{"compound": "B-containing Si(001) at −1% strain in equilibrium with a reservoir of As at Δμ = −0.1 eV", "method": "VASP (PBE)", "surface energy [J/m²]": 0.399, "clearing potential [eV]": -0.885, "mean surface stress [N/m]": 1.69, "distance to a phase boundary [eV]": 0.78, "segregation energy [eV]": 0.584}
{"compound": "Si-containing Ge(001) at +1.5% strain in equilibrium with a reservoir of Sb at Δμ = −0.04 eV", "method": "VASP (PBE)", "surface energy [J/m²]": 0.253, "clearing potential [eV]": -0.641, "mean surface stress [N/m]": 0.376, "distance to a phase boundary [eV]": 0.60, "segregation energy [eV]": 0.0579}